Computed values

When the step in which adsorbed NH$_3$ and adsorbed O react to give adsorbed NH$_2$ and adsorbed OH on Mo(321) is calculated with harmonic transition-state theory on rev-vdW-DF2 (remark: this method missed its lab check on barriers; a lower minimum lies just before the saddle), the common logarithm of the rate constant of the forward reaction in s⁻¹ per site, at 200 °C and unit coverages is 6.6, the common logarithm of the rate constant of the forward reaction in s⁻¹ per site, at 300 °C and unit coverages is 7.5 and the common logarithm of the rate constant of the forward reaction in s⁻¹ per site, at 400 °C and unit coverages is 8.2.

We ran harmonic transition-state theory on RPBE//rev-vdW-DF2 on the reaction Ir(acac)(CO)2* + O* → Ir(CH3C(O)CC(CH3)O)(CO)2* + OH* on Ir(111) precovered with 5.0 O per nm² (1.61 nm² cell, acac: acetylacetonate) (remark: may be too fast, as any rise to the separated fragments isn't counted) and found that its common logarithm of the rate constant of the forward reaction in s⁻¹ per site, at 200 °C and unit coverages is -12.4, its common logarithm of the rate constant of the forward reaction in s⁻¹ per site, at 300 °C and unit coverages is -8.2 and its common logarithm of the rate constant of the forward reaction in s⁻¹ per site, at 400 °C and unit coverages is -5.2.

We ran harmonic transition-state theory on rev-vdW-DF2 on the elementary step Ti(CH$_3$)Cl$_2$* → TiCl$_2$* + CH$_3$* over the Si termination of C49-TiSi$_2$(021) indexed with a < c < b (remark: this method missed its lab check on barriers; the surface itself rearranges) and found that its log10(k$_f$/s⁻¹) at 200 °C is 10.7, its log10(k$_f$/s⁻¹) at 300 °C is 11.1 and its log10(k$_f$/s⁻¹) at 400 °C is 11.4.

We ran harmonic transition-state theory on rev-vdW-DF2 on the reaction CCHCHCHC(C)CHC* → CCHC(C)CHCCHC* + H* on Ru(10-11) (remark: this method missed its lab check on barriers) and found that its log10(k$_f$/s⁻¹) at 200 °C is 5.9, its log10(k$_f$/s⁻¹) at 300 °C is 7.2, its log10(k$_f$/s⁻¹) at 400 °C is 8.1 and its log10 of the reverse rate coefficient in s⁻¹ per surface site at 300 °C, for unit coverages of the reacting species is 2.5.